Within r2SCAN, orthorhombic Zr2EuSrO6 (Pmn2_1) (remark: the magnetic order is undecided) is found to have a magnetic moment of 0.70 μB per atom.
cubic Al2CuTc (Fm-3m) was studied in r2SCAN, where its magnetic moment equals 0.00 μB per atom.
Within r2SCAN, trigonal LaK3F6 (P-3m1) is found to have a magnetic moment of 0.00 μB per atom.
Within PBE, tetragonal Al2PtNdSi (I4mm) (remark: 4f moments left out) is found to have a magnetic moment of 0.00 μB per atom.